Computed values

Within r2SCAN meta-GGA, cubic PtNiSi in F-43m is found to have a formation enthalpy of -0.6 eV/atom. Within r2SCAN+D4, trigonal ordered In0.5Ga0.5Se in P3m1 is found to have a mean atomic volume of 27 Å³ per atom. cubic CdHe2HfF6 in Fm-3m (lattice fixed to that of CdHe2TiF6) was studied in HSE06 hybrid DFT, where its frequency of the lowest Γ-point optical mode (negative values denote imaginary frequencies) equals -96.92 cm-1. Within r2SCAN+D3(BJ), monoclinic ordered ZrTe0.75Se1.25 in Cm is found to have a mean atomic volume of 28 Å³ per atom. monoclinic MgPb2SnSeS3 in Pm was studied in r2SCAN meta-GGA, where its formation enthalpy equals -0.8 eV/atom. Within DFT (PBEsol), rhombohedral Pt6SnPb5 in R32 is found to have a mean atomic volume of 22 Å³ per atom. Within DFT (PBEsol), cubic V3In in Pm-3n (remark: doubtful: the cell is unstable against strain in DFT) is found to have a C11 of 195.5 GPa, a C12 of 148.4 GPa and a C44 of -16.72 GPa. Within r2SCAN meta-GGA, hexagonal Mg2CaBN3 in P63/mmc is found to have a formation enthalpy of -1.0 eV/atom. ZnCdTe2 in P-4m2 (3 + 3 superlattice) was studied in HSE06 hybrid DFT, where its theoretical E_gap equals 1.8 eV. Within r2SCAN meta-GGA, rhombohedral Rb3K3TeS2Se3 in R3 (uniaxially strained by +0.75% along [1-100]) (remark: without LO-TO splitting) is found to have a highest-frequency Γ mode without LO–TO splitting of 360 cm-1. Within HSE06 hybrid DFT, hexagonal TaMo2AlB8 in P6/mmm is found to have a theoretical E_gap of 0.0 eV. Lu2TeH4 in R-3m was studied in AM05, where its directionally averaged hole effective mass (harmonic mean) equals 0.081 m_e. tetragonal TiIrRhAl in I-4m2 was studied in vdW-DF3-opt2, where its density of electronic states g(E) within roughly 0.2 eV on either side of the Fermi level equals 0.277 states/eV per atom and its average electron speed at the Fermi level equals 6.046 10⁵ m/s. Within DFT (PBEsol), tetragonal ordered In0.75Ga0.25P in P-4m2 (remark: without LO-TO splitting) is found to have a highest-frequency Γ mode without LO–TO splitting of 342 cm-1. Within DFT (PBEsol), rhombohedral Sc2SeP in R3m is found to have a mean atomic volume of 19 Å³ per atom. tetragonal TaMo2Ga in P4/mmm was studied in r2SCAN meta-GGA, where its theoretical E_gap equals 0.0 eV.